ordered W0.25Mo0.75Se1.5Te0.5 in P3m1, #156, iodine substituting for tellurium (I_Te) (site 1 of 2), 1 in 6; PBE+D3(BJ) (remark: doubtful); net spin moment of the cell 0.238 μB; largest spin moment on one atom 0.048 μB
ordered In0.25Ga0.5Al0.25As in P-4m2, #115, titanium substituting for indium (Ti_In), 1 in 4; PBEsol; net spin moment of the cell 0.939 μB; largest spin moment on one atom 0.652 μB
ordered Sn0.5Si3.5GeC3 in Pm, #6, iron substituting for silicon (Fe_Si) (site 6 of 7), 7.14% Fe; PBEsol (remark: doubtful: the cells may differ in a second way, such as a distortion that only some of them made, so their differences needn't come from the stated change); net spin moment of the cell 2.505 μB; largest spin moment on one atom 1.854 μB
rutile titania, phosphorus substituting for oxygen (P_O), 1 in 16; PBE+U; net spin moment of the cell 1 μB; largest spin moment on one atom 0.608 μB
beta-trisilicon tetranitride in P6_3/m, #176, carbon substituting for nitrogen (C_N) (site 1 of 2), 1 in 24; PBE; net spin moment of the cell 1 μB; largest spin moment on one atom 0.373 μB
SnTiS2Se2 in P3m1, #156, neutral copper in an interstitial position (Cu_i), 24-atom cell; HSE06 (remark: doubtful); net spin moment of the cell 0.500 μB; largest spin moment on one atom 0.164 μB
chalcopyrite lithium indium ditelluride in I-42d, #122, tin substituting for indium (Sn_In), 1 in 8; PBE (remark: doubtful); net spin moment of the cell 0.076 μB; largest spin moment on one atom 0.013 μB
HfSSe, neutral vacant selenium site (Va_Se) (site 1 of 3) in a sheet, 27-atom cell; PBE (remark: doubtful); net spin moment of the cell 0.478 μB; largest spin moment on one atom 0.077 μB
rhombohedral BiFeO3 in R3c, neutral Fe vacancy, 40-atom cell; PBEsol; net spin moment of the cell 2 μB; largest spin moment on one atom 3.409 μB
ilmenite-type MnGeO3 in R-3, neutral H interstitial, 40-atom cell; PBE; net spin moment of the cell 0.926 μB; largest spin moment on one atom 4.798 μB
ZnPS3 in C2/m, Cl substituting for S (site 1 of 2), 1 in 18; rev-vdW-DF2 (remark: doubtful: the moment doesn't fit the electron count, so bands are partly filled on this k-mesh); net spin moment of the cell 0.778 μB; largest spin moment on one atom 0.163 μB
Al4P2AsSb in P-42m, neutral As vacancy, 32-atom cell; LAK (remark: doubtful); net spin moment of the cell 0.333 μB; largest spin moment on one atom 0.013 μB
Al4Se3S in P3m1, neutral Al vacancy (site 2 of 4), 32-atom cell; LDA (remark: doubtful: the moment doesn't fit the electron count, so bands are partly filled on this k-mesh); net spin moment of the cell 0.555 μB; largest spin moment on one atom 0.029 μB
ordered Ge1.5Si1.5N4 in P-6, #174, neutral vacant silicon site (Va_Si), 28-atom cell; PBE (remark: doubtful: the moment doesn't fit the electron count, so bands are partly filled on this k-mesh); net spin moment of the cell 3.577 μB; largest spin moment on one atom 0.636 μB
cubic gallium(III) phosphide, neutral vacant gallium site (Va_Ga), 32-atom cell; PBE (remark: doubtful: the moment doesn't fit the electron count, so bands are partly filled on this k-mesh); net spin moment of the cell 1.834 μB; largest spin moment on one atom 0.159 μB
AlNi6Ti in P4/mmm, #123, neutral vacant titanium site (Va_Ti), 32-atom cell; PBE; net spin moment of the cell 4.925 μB; largest spin moment on one atom 0.283 μB
Sc2InGaO6 in R3, Cd substituting for Ga, 1 in 4; LDA; net spin moment of the cell 1 μB; largest spin moment on one atom 0.138 μB
Ge2Si5 in Imm2, #44, neutral copper in an interstitial position (Cu_i), 28-atom cell; HSE06 (remark: doubtful); net spin moment of the cell 0.000 μB; largest spin moment on one atom 0.000 μB
tetragonal lanthanum oxide chloride in P4/nmm, #129, arsenic substituting for oxygen (As_O), 1 in 8; PBE; net spin moment of the cell 0.999 μB; largest spin moment on one atom 0.324 μB
HfGe2SiO8 in Pmmm, #47, indium substituting for germanium (In_Ge) (site 1 of 2), 1 in 6; LDA (remark: doubtful: the moment doesn't fit the electron count, so bands are partly filled on this k-mesh); net spin moment of the cell 0.858 μB; largest spin moment on one atom 0.128 μB
CuAu-ordered GaSb0.5As0.5, neutral native antimony interstitial (Sb_i), 32-atom cell; PBE (remark: doubtful: the moment doesn't fit the electron count, so bands are partly filled on this k-mesh); net spin moment of the cell 0.777 μB; largest spin moment on one atom 0.122 μB
zincblende titanium monocarbide in F-43m, #216, neutral native titanium interstitial (Ti_i), 54-atom cell; optB86b-vdW (remark: doubtful: the moment doesn't fit the electron count, so bands are partly filled on this k-mesh); net spin moment of the cell 2.224 μB; largest spin moment on one atom 0.434 μB
spinel ZnGa2O4 in Fd-3m, neutral Ga vacancy, 28-atom cell; LDA; net spin moment of the cell 3 μB; largest spin moment on one atom 0.271 μB
Ba2OTe in C2/m, #12, neutral vacant oxygen site (Va_O), under +0.75% of biaxial strain in the (11-20) plane (on the ordered crystal's own axes), 36-atom cell; PBE (remark: doubtful: the moment doesn't fit the electron count, so bands are partly filled on this k-mesh); net spin moment of the cell 0.751 μB; largest spin moment on one atom 0.013 μB